Simulation summary

O_i defect in amorphous In-Ga-Zn oxide, cation ratio In:Ga:Zn = 1:1:4 (at a site where it rests at charge 0 as a peroxide ion, with O bonded to Zn at 1.94 Å, Zn at 1.94 Å, In at 2.54 Å, and O bonded to In at 2.12 Å, Zn at 2.21 Å) was studied in DD-PBE0 (remark: a learned potential made the glass; not checked against measurements, and a related check on crystals missed; one site in one model), where its transition level below conduction band (0/-2) equals 1.37 eV and its transition level above valence band (0/-2) equals 1.88 eV. MoOCl4 adsorbed on amorphous SiO2 with 4.1 Si-CH3 groups/nm² (A = 1.45 nm² per cell) was studied in transition-state theory on optB88-vdW//r2SCAN+rVV10 (remark: not checked against measurements; one patch of a glass that a learned potential made; the slab may have a lower form), where its Arrhenius activation energy of molecular desorption (250 °C) equals 0.71 eV, its log10 of the rate constant of molecular desorption in s⁻¹ (150 °C) equals 8.4, its log10 of the rate constant of molecular desorption in s⁻¹ (250 °C) equals 10.0, its log10 of the rate constant of molecular desorption in s⁻¹ (350 °C) equals 11.1 and its log10 of the rate constant of molecular desorption in s⁻¹ (450 °C) equals 11.8. Within ωB97M-V/SMD//B3LYP-D4 with no outer waters, the aqueous conversion of [Hg(C2H5NO2)(OH)]⁺ (distorted T-shaped, singlet, ligand bound by 1 amine N and 1 carboxyl O, protonated at carboxyl O) to [Hg(C2H5NO2)(OH)]⁺ (linear, singlet, ligand bound by 1 carboxyl O, protonated at amine N) (ligand, in any protonation state: glycinate) (remark: not checked against measurements) is found to have a standard Gibbs energy change at 25 °C of 1.8 kJ/mol. Within rev-vdW-DF2, Mg in place of one Mo atom in the top plane of the Mo(100) surface (remark: this method missed its lab check on pure metals) is found to have a substitution energy (Mg taken from solid Mg, Mo returned to solid Mo) of -1.39 eV. Within ωB97M-V/SMD//B3LYP-D4, F⁻-mediated splitting of Si(OH)F2-OSiH3 (SiO2 model cluster) at its Si–O bond under aqueous conditions (2 additional explicit water molecules, 1 M etchant, associative mechanism) (remark: this method missed its lab check) is found to have a Gibbs energy of the reactant complex relative to the separated reactants (25 °C) of -7.1 kJ/mol, a Gibbs energy of the first transition state relative to the separated reactants (Si-F forms, 25 °C) of 1.3 kJ/mol, a Gibbs energy of the first intermediate relative to the separated reactants (adduct, 25 °C) of -30.4 kJ/mol, a Gibbs energy of the second intermediate relative to the separated reactants (adduct, 25 °C) of -0.3 kJ/mol, a Gibbs energy of the third transition state relative to the separated reactants (Si-O breaks and 2 H transfers, 25 °C) of 43.7 kJ/mol and a Gibbs energy of the product complex relative to the separated reactants (25 °C) of -26.6 kJ/mol. A magnesium dopant on a cadmium site in zincblende cadmium(II) sulfide was studied in DD-RSH-CAM, where its distance from the Mg atom to its nearest neighbour, S (charge +2) equals 2.37 Å and its displacement of the Mg atom from the lattice site (charge +2) equals 0.52 Å. Within ωB97M-V without VV10//ωB97X-D3(BJ), gaseous Mo(O2CH) (name: (formato)molybdenum) is found to have a dipole moment of 2.63 D. Within ωB97M-V//ωB97X-D3(BJ), the gas-phase addition MoO2Br2 + CH3OH → MoO(CH3O)(OH)Br2 is found to have a Eckart tunneling factor at the highest transition state (100 °C) of 4.2, a Eckart tunneling factor at the highest transition state (200 °C) of 2.3, a Eckart tunneling factor at the highest transition state (300 °C) of 1.7 and a Eckart tunneling factor at the highest transition state (400 °C) of 1.5. CHC* -> CH* + C* at the Si-terminated tetragonal WSi2 (112) surface was studied in r2SCAN+rVV10//rev-vdW-DF2 (remark: not checked against measurements; the surface itself rearranges), where its reaction energy (each species adsorbed separately) equals 0.52 eV. Within B3LYP-D4/C-PCM with no outer waters, [Fe(C2H3O3)(H2O)4]²⁺ in aqueous solution (octahedral, sextet, ligand bound by 1 alcohol O and 1 carboxyl O, protonated at carboxyl O; ligand, in any protonation state: glycolate) is found to have a bond length from Fe to the ligand's alcohol O of 1.849 Å, a bond length from Fe to the ligand's carboxyl O of 2.144 Å, a shortest bond length from Fe to water of 2.066 Å and a longest bond length from Fe to water of 2.102 Å. the junction between (0001)-oriented hcp Ru and (111)-oriented fcc Rh (listed from the bottom up, strained by up to 0.3%, each crystal's close-packed rows turned from the last one's by 22°) was studied in r2SCAN (remark: an idealized interface), where its net Bader charge per area of the lower Ru equals 1.4 e/nm² and its net Bader charge per area of the upper Rh equals -1.4 e/nm². Within HSE06 on r2SCAN geometries, a Zn atom (neighbours O at 1.90, 1.96 and 1.99 Å; nearest metal Zn at 2.79 Å; 1.69 Å from the defect) at an O vacancy (charge +1; the missing O was bonded to 1 In and 3 Zn; nearest metals Zn at 1.7 Å, In at 1.8 Å, Zn at 2.2 Å, Zn at 2.7 Å and In at 3.2 Å) in amorphous indium-zinc oxide (1:2 In:Zn) (remark: a learned potential made the glass; it may ionize in a larger cell; this form is never the stable one in HSE06) is found to have a net s spin on the atom (in its PAW sphere) of 0.047 electrons, a net p spin on the atom (in its PAW sphere) of 0.044 electrons and a net d spin on the atom (in its PAW sphere) of 0.007 electrons.